a Si vacancy with added H near the interface of nitrided SiO2 on 4H-SiC(11-20) (interface 1, 2.2 Å inside the 4H-SiC) was studied in HISS (remark: one site in one model; shallow levels aren't counted; the passivant doesn't stay bonded at the defect; the defect moves or rebonds away from this site; includes a wider rearrangement of the stack; its rebonding leaves an atom further out short of a bond; its depth differs with its charge; a broken-symmetry spin state), where its favored charge state with the Fermi energy at the 4H-SiC VBM equals 3 e and its q(E$_F$ = E$_C$), 4H-SiC equals -3 e.